Simulation summary

Task: estimate the ωB97M-V/SMD//B3LYP-D4 result for the second transition state in the aqueous cleavage of the Al-F bond of [AlF(H2O)4-F]⁺ by F⁻ (3 further explicit waters, etchant at 1 mol/L, a path on which the metal first binds the new group; at this point: Al-F breaks).
Answer: Al–F(leaving group) Wiberg bond index 0.11, IAO charge on the central Al atom 1.56 e and leaving-fluorine IAO charge -0.65 e